DFT results

HSE06 gives HgLi2SiTe4 (I-4) a calculated E_g of 2.44 eV.
HSE06 gives thallium fluoride (P213) a calculated E_g of 3.76 eV.
HSE06 predicts that YSCl (Pmmn) has a calculated E_g of 3.91 eV.
r2SCAN gives Pt2NiZr (I4/mmm) a calculated E_g of 0.00 eV.